Computed values

[HSE06-D3(BJ)//r2SCAN+rVV10 with a CCSD(T) cluster correction] OH-terminated α-cristobalite SiO2(101) with 4.9 OH nm⁻² as single silanols, reaction O-H* + SiHMe3 → O-SiMe3* + H2 (first ligand exchange), A_cell = 1.63 nm² (remark: r2SCAN+rVV10 missed its lab check on barriers): energy barrier relative to the adsorbed reactants = 1.80 eV, TS energy relative to isolated reactants = 1.37 eV, ΔE‡_rev (adsorbed products → TS) = 2.89 eV, overall ΔE‡ including the desorption step (greatest rise from any state to any that follows it) = 1.80 eV